{"formula": "two-atom system of uncharged Be and Cd in free space", "case": "lowest electronic state found, classical scattering by the repulsive part of the potential, by centre-of-mass energy", "xc": "scalar-relativistic CCSD(T)", "remark": "not checked against measurements; less sure, as one determinant describes the pair poorly", "diffusion cross-section Q⁽¹⁾ at E = 100 eV [Å²]": 2.37, "diffusion cross-section Q⁽¹⁾ at E = 300 eV [Å²]": 1.30, "diffusion cross-section Q⁽¹⁾ at E = 1000 eV [Å²]": 0.566, "diffusion cross-section Q⁽¹⁾ at E = 3000 eV [Å²]": 0.237}
{"formula": "two-atom system of uncharged Ge and Tc in free space", "case": "lowest electronic state found, classical scattering by the repulsive part of the potential, by centre-of-mass energy", "xc": "scalar-relativistic MP2", "remark": "not checked against measurements; less sure, as one determinant describes the pair poorly", "diffusion cross-section Q⁽¹⁾ at E = 100 eV [Å²]": 4.32, "diffusion cross-section Q⁽¹⁾ at E = 300 eV [Å²]": 2.71, "diffusion cross-section Q⁽¹⁾ at E = 1000 eV [Å²]": 1.47}